First-principles data

dissociative electron capture by gaseous BCl(AsH<sub>3</sub>) to give B(AsH<sub>3</sub>) + Cl⁻ was studied in PBE0-D3(BJ)//ωB97X-D3(BJ) (remark: not checked against measurements; the neutral has a lower form), where its thermochemical threshold energy at 0 K equals 1.35 eV.
Within r2SCAN, Sr4In2N in I41/amd (r2SCAN structure) is found to have a product ρλ of resistivity and mean free path (constant mean free path, along a) of 29.6 ×10⁻¹⁶ Ω m², a product ρλ of resistivity and mean free path (constant mean free path, along c) of 168 ×10⁻¹⁶ Ω m² and a product ρλ of resistivity and mean free path (constant mean free path, from the conductivity's mean over directions) of 40.8 ×10⁻¹⁶ Ω m².
Within HSE06, N_O in amorphous In-Zn oxide (In:Zn = 1:3) (O site, d(O–Zn) = 1.98, 2.03, 2.04 Å and d(O–In) = 2.06 Å in the defect-free cell) (remark: a learned potential made the glass; not checked against measurements, and a related check on crystals missed; the RPA puts such levels lower in energy; one site in one model) is found to have a transition level below conduction band (+1/-1) of 0.53 eV.
Within r2SCAN, the complex formed by an interstitial H atom and Si-site P in 4H-SiC (cubic-like Si lattice site (k), N↑ − N↓ = 0 at charge +2 and 1 at charge +1 (moments in μB), local-minimum but not lowest-energy structure at charge +1) (remark: one charge is never the lowest (negative U); it has rearranged away from the named sites; the pair isn't bound at some charges; such energies were too low in their lab check) is found to have a vertical photoionization energy (electron release from charge +1) of 1.62 eV and a vertical emission energy if radiative (hole capture at charge +1) of 0.99 eV.
CH<sub>2</sub>CHCHC* → CHCHCHC* + H* on the Si-terminated tetragonal WSi<sub>2</sub>(112) surface was studied in harmonic transition-state theory on r²SCAN+rVV10//rev-vdW-DF2 (remark: the same calculation in rev-vdW-DF2 missed its lab check on barriers), where its log10 of the backward rate constant in s⁻¹ (300 °C, per site at unit coverages) equals 1.9.
Interstitial N in α-quartz SiO2 in P3221 (charge 0, C1 symmetry, local vibrational mode: the only one, mainly a stretch of O-N) was studied in RPBE at r²SCAN's lattice (remark: its lab check passed, but had no case like this; may lie within the host's longitudinal optical band), where its harmonic wavenumber equals 1252 cm-1.
Sb-substituted wurtzite AlN (25% cation-site substitution) (zero pressure, one Al<sub>36</sub>Sb<sub>12</sub>N<sub>48</sub> SQS) was studied in r²SCAN+rVV10 (remark: this method missed its lab check), where its electromechanical coupling kt² equals 0.1 %.
the acid hydrolysis of the Si–F bond in Si(SiH<sub>3</sub>)<sub>3</sub>–F (a cluster model of halogen-etched silicon) by H<sub>3</sub>O⁺ in aqueous solution (with 3 extra water molecules treated explicitly, 1 mol L⁻¹ etchant, direct pathway involving no adduct) was studied in LC-ωPBE-D3(BJ)/SMD//B3LYP-D4 (remark: this method missed its lab check; probably too high, as the hydronium must stay beside the bond), where its Gibbs energy of the reactant complex relative to the separated reactants (25 °C) equals 35.6 kJ/mol and its Gibbs energy of the product complex relative to the separated reactants (25 °C) equals 59.0 kJ/mol.
the Σ59 (553)[1-10] symmetric tilt grain boundary in fluorite NiSi2 was studied in PBEsol (remark: not checked against measurements), where its grain boundary energy equals 0.939 J/m².
Within rev-vdW-DF2, Ti(CH3)(NH2)Cl3 adsorbed on N/Ti-terminated TiN(100) is found to have a Ti-N bond length within the adsorbate of 2.08 Å.
O-site As in sapphire (Al<sub>2</sub>O<sub>3</sub>) (direction-averaged, q = -1, n<sub>def</sub> = 1e20 cm⁻³, carrier-phonon scattering not included) was studied in r²SCAN + T-matrix and Boltzmann transport (remark: this method missed its lab check on dopants that give free carriers; the defect's scattering is probably a little low), where its lattice thermal conductivity at 200 K equals 38.7 W/(m K), its lattice thermal conductivity at 400 K equals 19.3 W/(m K) and its lattice thermal conductivity at 600 K equals 13.7 W/(m K).
An interstitial O atom in Ru in No. 194 was studied in RPBE (remark: not checked against measurements), where its formation energy relative to that of O's most stable site equals 0.00 eV.
Within HSE06, Ba-site Si in tetragonal perovskite BaTiO<sub>3</sub> (remark: the perfect host is probably unstable at 0 K) is found to have a distance from the Si atom to its nearest neighbour, O (charge +2) of 1.68 Å, a displacement of the Si atom from the lattice site (charge +2) of 1.52 Å, a distance from the Si atom to its nearest neighbour, O (charge +1) of 1.78 Å, a displacement of the Si atom from the lattice site (charge +1) of 1.25 Å, a distance from the Si atom to its nearest neighbour, O (charge 0) of 1.79 Å and a displacement of the Si atom from the lattice site (charge 0) of 1.00 Å.
An O atom (bonded to 1 In and 2 Zn; 2.97 Å from the defect) at interstitial H (charge -1; as H on metal; nearest metals Zn at 1.6 Å, In at 2.0 Å, Ga at 2.9 Å, Ga at 3.1 Å and In at 3.3 Å) in amorphous InGaZnO<sub>4</sub> with a low mass density of 5.24 g cm⁻³ was studied in r2SCAN (remark: such values missed their lab check; a learned potential made the glass; usually not the lowest form at this charge), where its quadrupole coupling C_Q of ¹⁷O equals 5.75 MHz and its field-gradient asymmetry η equals 0.79.
a zinc vacancy located in the (21-30) 180° domain wall of wurtzite-structure ZnO (stepped IDB* (a kink each 2½ cells), propagating through movement of those kinks, net defect charge -2, one defect in each 89 Å² of wall) was studied in LDA on r²SCAN+rVV10 geometries (remark: not checked against measurements; uncorrected for its images' field, which can attract the wall), where its binding energy to the wall (positive if they attract) equals 0.365 eV and its size of its energy difference between the two domains equals 0.000 eV.
Within r2SCAN, P on Sb's site at the intrinsic stacking fault on (111) in GaSb in No. 216 (net charge 0 e) (remark: not checked against measurements) is found to have a segregation energy (on the site nearest the fault plane, negative if bound) of 0.028 eV, a segregation energy (on the lowest site near the fault, negative if bound) of 0.003 eV and a change in the fault energy per 1% of sites (estimated for a dilute random solution) of -0.2 mJ/m².
ZrCl4 adsorbed on Si(100)-(2×1), with one Cl on each dimer atom (coverage 0.85 per nm², intact) was studied in r²SCAN+rVV10 (remark: not checked against measurements), where its adsorption energy (negative if bound) equals -0.34 eV.
Within r²SCAN+rVV10, non-polar orthorhombic (Pbcn) HfO2 with Y on 6.25% of the cation sites and compensating vacancies on 1.56% of the O sites, with the dopants filling adjacent cation planes in turn, normal to the polar phase's b axis (Hf<sub>30</sub>Y<sub>2</sub>O<sub>63</sub> supercell, cell shape and volume relaxed to zero stress) is found to have a mean Bader charge of Y of 2.25 e, a mean Bader charge of Hf of 2.73 e and a mean Bader charge of O of -1.37 e.
Within r2SCAN, the complex formed by Si-site Ge and Si-site C in beta-Si<sub>3</sub>N<sub>4</sub> in No. 176 (C1-symmetric defect with net charge -2) (remark: further local modes may be missing) is found to have a mean distance from C to 3 N neighbours (for the defect's C) of 1.496 Å and a net spin moment of 0 μB.
CH2NH2 adsorbed on Al-terminated Al3Ta(110) was studied in RPBE//rev-vdW-DF2 (remark: the same calculation in rev-vdW-DF2 missed its lab check), where its formation energy (against CH4(g), NH3(g) and H2(g)) equals 0.93 eV.
Within ωB97X-D3(BJ), gaseous AlMe(NCO)⁻ (singlet, anion of: (isocyanato)(methyl)aluminium) is found to have a Hirshfeld charge on the Al atom of -0.09 e, a Hirshfeld charge on the methyl ligand of -0.37 e and a Hirshfeld charge on the isocyanato ligand of -0.54 e.
AlCpI2 adsorbed on Al/Ni-terminated NiAl(110) was studied in r²SCAN+rVV10//rev-vdW-DF2 (remark: the same calculation in rev-vdW-DF2 missed its lab check; some starts fell apart, so it may be short-lived), where its adsorption energy (negative if bound) equals -1.97 eV and its formation energy (against Al(s), CH4(g), HI(g) and H2(g)) equals 2.47 eV.
A Zn atom (bonded to 4 O; 3.44 Å from the defect) at an O vacancy holding one H (charge +1; as H on metal; the missing O was bonded to 4 Zn; nearest metals Zn at 2.0 Å, Zn at 2.1 Å, Zn at 2.2 Å, Zn at 2.6 Å and Zn at 3.6 Å) in amorphous In-Zn mixed oxide with a molar In-to-Zn ratio of 1:5 was studied in LAK on r²SCAN geometries (remark: such values missed their lab check; a learned potential made the glass; includes a lasting rearrangement of the glass), where its quadrupole coupling C_Q of ⁶⁷Zn equals 48.7 MHz.
Within r²SCAN+rVV10//rev-vdW-DF2, an adlayer of OH on Sc/Si-terminated ScSi(010) (axes c < a < b) (1.16 nm² cell) (remark: not checked against measurements) is found to have a mean formation energy per adsorbate (0.9 per nm², against H2O(g) and H2(g)) of -1.89 eV and a mean formation energy per adsorbate (3.4 per nm², against H2O(g) and H2(g)) of -1.95 eV.
The band of the skeletal bend at Si bonded to three C and O (mixed with the skeletal bend at In bonded to six O; antisymmetric In-O stretch of O bonded to two In and Si; the higher in wavenumber of 2 such; one mode per cell) at the reacting site after the step O-H* + SiMe3(NMe2) → O-SiMe3* + HNMe2 on (111)-oriented bixbyite In<sub>2</sub>O<sub>3</sub> with a hydroxylated surface (bridging OH: 3.4 nm⁻²) (cell area 1.8 nm²) was studied in r²SCAN+rVV10 (remark: not checked against measurements; noisy force constants; the product may have lower forms; less sure, as it couples to atoms that were held), where its infrared intensity (per cell, field normal to the surface) equals 0.7 km/mol.
Within LAK, LiIr in No. 187 (r²SCAN geometry) is found to have a ballistic conductance per area (across the (0001) plane) of 0.0726 ×10¹⁵ S/m², a ballistic conductance per area (across the (10-10) plane) of 1.13 ×10¹⁵ S/m², a ballistic conductance per area (across the (11-20) plane) of 1.19 ×10¹⁵ S/m² and a ballistic conductance per area (across the (10-11) plane) of 1.00 ×10¹⁵ S/m².
wurtzite Al0.75Sc0.25N with Zn on 6.25% of the cation sites and compensating vacancies on 2.08% of the N sites (stress-free, one quasi-random Al33Sc12Zn3N47 cell, single domain) was studied in HSE06 (remark: not checked against measurements), where its elastic constant C11 equals 305 GPa, its elastic constant C12 equals 138 GPa, its elastic constant C13 equals 120 GPa, its elastic constant C33 equals 238 GPa and its elastic constant C44 equals 94 GPa.
Within harmonic transition-state theory on rev-vdW-DF2, the reaction CoH(PF3)3* → Co(PF3)3* + H* on Co/Si-terminated CoSi(100) (remark: this method missed its lab check on barriers) is found to have a log10 of the forward rate constant in s⁻¹ (200 °C) of 10.5, a log10 of the forward rate constant in s⁻¹ (300 °C) of 10.9, a log10 of the forward rate constant in s⁻¹ (400 °C) of 11.3 and a log10 of the backward rate constant in s⁻¹ (300 °C, per site at unit coverages) of 11.1.
Within LDA on r²SCAN geometries, slip by 1/2[1-10] on (111) in GaAs in No. 216 (shuffle set, 2% biaxial compressive strain in the slip plane) (remark: not checked against measurements) is found to have a unstable stacking fault energy (also relaxed sideways) of 1041 mJ/m².
the Cl-transfer step from adsorbed ZnCl<sub>2</sub> to the Ir(111) surface, ZnCl<sub>2</sub>* → ZnCl* + Cl* was studied in optB88-vdW//rev-vdW-DF2 (remark: the same calculation in rev-vdW-DF2 missed its lab check), where its activation barrier from the adsorbed reactant equals 0.13 eV and its energy of the transition state relative to the gas-phase reactant equals -1.63 eV.
Within rev-vdW-DF2//r²SCAN+rVV10, an inhibitor layer of aniline (bound by aniline + OH* → C6H6N* + H2O) on amorphous RuO<sub>2</sub> film on Ru(0001) bearing 3.8 OH/nm² (model of the native oxide on Ru) (1.57 nm² supercell) (remark: r2SCAN+rVV10 missed its lab check on layers' densities and losses; its electronic state is in doubt; one patch of a glass that a learned potential made; sensitive to the site) is found to have a reaction energy per added molecule (from 0 to 0.6 per nm²) of -0.76 eV, a reaction energy per added molecule (from 0.6 to 1.3 per nm²) of -0.78 eV, a reaction energy per added molecule (from 1.3 to 1.9 per nm²) of -0.72 eV, a reaction energy per added molecule (from 1.9 to 2.5 per nm²) of -0.41 eV, a reaction energy per added molecule (from 2.5 to 3.2 per nm²) of -0.62 eV and a reaction energy per added molecule (from 3.2 to 3.8 per nm²) of -0.36 eV.
Within PBE0-D3(BJ)//ωB97X-D3(BJ), dissociative electron attachment to gas-phase VO(NH<sub>2</sub>) forming NH<sub>2</sub>⁻ and VO (remark: not checked against measurements) is found to have a thermochemical threshold energy at 0 K of 2.62 eV.